DFT results

rev-vdW-DF2 gives the dissociation of adsorbed H2O into OH* and H* on Ru(0001) bearing 2.9 trimethylenemethane per nm² (1.02 nm² cell, tmm: trimethylenemethane) (remark: this method missed its lab check on clean surfaces' barriers) a forward barrier E_a,fwd, referenced to the adsorbed reactant of 0.56 eV, a reverse activation barrier from the separately adsorbed products of 1.06 eV and a transition-state energy referenced to the vapour-phase reactant of 0.38 eV.